DFT results

Nb$_{2}$WV$_{3}$C$_{3}$ (#146) was studied in r²SCAN, where its ΔE$_{f}$ equals -0.50 eV atom⁻¹.